Simulation summary

crystal & system & theory & remark & Fermi level above the conduction band edge [eV] \\
\hline
R3m InGaZnO4 with W substituted for 4% of the Ga atoms (4.9×10²⁰ cm⁻³) & Ga and Zn each in their own layers, supercell of neutral dopants, lattice constants from undoped r2SCAN, 3m dopant site, SOC not included & TASK on r2SCAN geometries & not checked against measurements; another form is close in energy, and other methods may prefer it & 0.707 \\
Zn2SnO4 (P4122) with 6.25% F substitution for O (3.1×10²¹ cm⁻³) & periodic array of neutral dopants, site beside 3 Zn and 1 Sn, at the undoped r2SCAN lattice, site symmetry 1, no SOC & r²SCAN & not checked against measurements; another form is close in energy, and other methods may prefer it; the Fermi level is uncertain & 1.840 \\
cubic BN (F-43m) containing 1.3×10²¹ cm⁻³ substitutional Se on N sites (1.56% site fraction) & neutral dopants on a regular lattice, r2SCAN cell of the dopant-free crystal, SOC off & HSE06 on r2SCAN geometries & not checked against measurements & 0.468 \\
Zn2SnO4 (P4122) with H on 1.56% of the O sites (7.7×10²⁰ cm⁻³) & periodic array of neutral dopants, site beside 3 Zn and 1 Sn, at the undoped r2SCAN lattice, site symmetry 1, no spin-orbit coupling & LAK on r2SCAN geometries & not checked against measurements; the Fermi level is uncertain & 0.803 \\